First-principles data

Q: What does r2SCAN meta-GGA give for Ag_Sr in Sr2ZrTiO6 [C2/m] (1 in 6)?
A: The theoretical widest gap near the Fermi level is 2.071 eV and the theoretical gap between filled and empty levels is 0.540 eV.

Task: estimate the vdW-DF2 result for ScBiSe3 [R3m] (remark: doubtful: it includes the strain energy of another functional's geometry).
Answer: formation energy -0.96 eV per atom

Q: What does HSE06 hybrid DFT give for Cu_Rh (site 2 of 3) in Ru11Rh3 [P3m1] (16.7% Cu) (remark: doubtful: the differences between the cells may be largely numerical noise or rounding)?
A: The density of states within about 0.4 eV of the Fermi level is 0.698 states/eV per atom.

Task: estimate the DFT (PBEsol) result for a slab model of the (11-20) surface of YTlGeBr6 (about 14 Å thick (on the ordered crystal's own axes)).
Answer: lattice constant a 6.994 Å, lattice constant b 12.44 Å, mean distance to the nearest neighbour 2.727 Å and height between the outermost atoms 13.54 Å

Q: What does DFT-LDA give for Fe5Al2Si [Fmmm]?
A: The largest spin moment on one atom is 1.982 μB.

Q: What does AM05 give for Sn substituting for Al in RuNiGaAl [Pmmm] (25% Sn)?
A: The density of states within about 0.4 eV of the Fermi level is 0.405 states/eV per atom.

Q: What does DFT (PBEsol) give for V_Sb^0 in BaCaSb [P4/nmm] (24-atom cell)?
A: The density of states within about 0.4 eV of the Fermi level is 1.193 states/eV per atom.

Task: estimate the mTASK result for an atomically thin sheet of Hf4ZrS4Se6 [Cm] (1 layer).
Answer: ionization potential 6.19 eV

Task: estimate the HSEsol result for Ag_Pd (site 3 of 7) in Fe3Pd13 [Amm2] (1 in 26) (remark: doubtful).
Answer: net spin moment of the cell 27.95 μB

Q: What does HSE06 hybrid DFT give for As_Ge in Ta4AlGe [I422] (1 in 4)?
A: The substitution energy is -0.16 eV.

Task: estimate the SG4 result for Ce2CoIr3B4C2 [C222].
Answer: volume 12.0 Å³ per atom

Q: What does HSE06 hybrid DFT give for RbScS2 [R-3m]?
A: The formation energy is -1.93 eV per atom.